Computed values

A (100) slab of U₂Co₂Sn (P4/mbm, tetragonal) (d_slab = 7.2 Å) was studied in r2SCAN meta-GGA (remark: doubtful: it includes the strain energy of another functional's geometry), where its E_surf equals 1.54 J/m². A (100) slab of Sc₂Co₂Si (Immm, orthorhombic) (d_slab = 7.5 Å) was studied in DFT (PBEsol), where its E_surf equals 2.01 J/m². A (110) slab of CrNi₅ (P4/mmm, tetragonal) (d_slab = 5.2 Å) was studied in DFT (PBEsol) (remark: doubtful), where its E_surf equals 2.80 J/m². A (001) slab of MnNi₅Zn₆ (Immm, orthorhombic) (d_slab = 16.9 Å) was studied in r2SCAN meta-GGA, where its E_surf equals 1.79 J/m². The (110) surface of Pt8Ge (I4/mmm) (11.7 Å film) was studied in HSE06 hybrid DFT (remark: doubtful: it includes the strain energy of another functional's geometry), where its E_surf equals 1.96 J/m². A (110) slab of RuFeP₄ (P2/m, monoclinic) (d_slab = 7.3 Å) was studied in r2SCAN+rVV10, where its E_surf equals 1.91 J/m². A (110) slab of CrFeCoGa (F4̄3m, cubic) (d_slab = 8.0 Å) was studied in HISS (remark: doubtful: it includes the strain energy of another functional's geometry), where its E_surf equals 0.50 J/m². A (001) slab of Sc₂ZnN (Cmcm, orthorhombic) (d_slab = 13.3 Å) was studied in GAM (remark: doubtful: it includes the strain energy of another functional's geometry), where its E_surf equals 1.30 J/m².